Simulation summary

Calculations on interstitial Si (Si_i) in Mg3CdTe4 (P-43m, No. 215) (an ordered alloy) with DD-RSH-CAM (remark: a lower state may be missing; the guest may have taken a host atom's site; spin-orbit coupling matters here, and is left out; this method missed its lab check) yield a charge-state transition level (2+/4+) referenced to the VBM of 0.66 eV and a charge-state transition level (2+/4+) under the CBM of 2.69 eV. Calculations on the As-Mg pair (As_Si–Mg_Si) in 4H-SiC (in its lowest form at each charge) with HSE06 (remark: its two charges lie on unlike sites or axes; not checked against measurements) yield a charge-state transition level (0/+) referenced to the VBM of 0.42 eV, a dε(+1/0)/dP, referenced to the VBM of 0 meV/GPa and a d(E_C − E_T)/dp, +1/0 level of 2 meV/GPa. Calculations on interstitial Si (Si_i) in InAlP2 (P-4m2, No. 115) with HSE06 (remark: a lower state may be missing; this method missed its lab check) yield a charge-state transition level (0/2+) referenced to the VBM of 1.17 eV and a charge-state transition level (0/2+) under the CBM of 1.10 eV. Calculations on interstitial Ta (Ta_i) in alpha-GaN (net spin 1 μB at charge +4 and 0 μB at charge +3, in a metastable form at charge +3) with HSE06 (remark: the same atoms are lower as another defect) yield a charge-state transition level (3+/4+) referenced to the VBM of 1.32 eV and a charge-state transition level (3+/4+) under the CBM of 1.90 eV. With HSE06, we obtain for a Pt dopant on an Al site (Pt_Al) in Al4Sb3As (P-43m, No. 215) (an ordered alloy) (remark: spin-orbit coupling matters here, and is left out; less sure for a partly filled d or f shell; a charge may not be stable) a charge-state transition level (2-/-) referenced to the VBM of 1.40 eV and a charge-state transition level (2-/-) under the CBM of 0.02 eV. Calculations on the O-Sn pair (O_P–Sn_In) in cubic InP (F-43m, No. 216) (in its lowest form at each charge) with r2SCAN (remark: the pair may not be bound) yield a charge-state transition level (0/2+) referenced to the VBM of 0.21 eV, a dε(+2/0)/dP, referenced to the VBM of -26 meV/GPa and a d(E_C − E_T)/dp, +2/0 level of 111 meV/GPa. With r²SCAN+rVV10, we obtain for an adatom of Ti on free-standing monolayer WS2 (2H) under 2% biaxial compression (remark: such values missed their lab check) a charge-state transition level (+/2+) referenced to the VBM of -0.12 eV, a charge-state transition level (+/2+) under the CBM of 2.23 eV and a vacuum-aligned ε(+2/+1) of -5.99 eV. Calculations on Mg on Hf's site next to Ti on Hf's site in monoclinic HfO2 (P21/c) (net spin 1 μB at charge -1 and 0 μB at charge -2) with HSE06 (remark: one charge is never the lowest (negative U)) yield a charge-state transition level (2-/-) referenced to the VBM of 1.03 eV and a charge-state transition level (2-/-) under the CBM of 4.69 eV.